Computed values

| formula | space group | theory | result |
|---|---|---|---|
| CdInLa₂ | Fm-3m | r2SCAN meta-GGA | site moments (La) 0.20 μB; site moments (Cd) 0.07 μB; site moments (In) -0.06 μB |
| ordered CaSe₀.₅S₀.₅ | P4/nmm | r2SCAN meta-GGA | elastic constant (C11) 106 GPa; elastic constant (C12) 40.5 GPa; elastic constant (C13) 21.6 GPa; elastic constant (C33) 125 GPa; elastic constant (C44) 32.6 GPa; elastic constant (C66) 51.7 GPa |
| BaHf₄Te₈ | R-3m | r2SCAN+rVV10 | formation energy -1.09 eV/atom |
| BiK | P2₁/c | r2SCAN+rVV10 | electrons per atom (filled shells, K 3p) 6.0; band centre from the valence band top (filled shells, K 3p) -14.90 eV; electrons per atom (filled shells, Bi 6s) 1.8; band centre from the valence band top (filled shells, Bi 6s) -10.29 eV; electrons per atom (filled shells, Bi 6p) 3.8; band centre from the valence band top (filled shells, Bi 6p) -1.67 eV |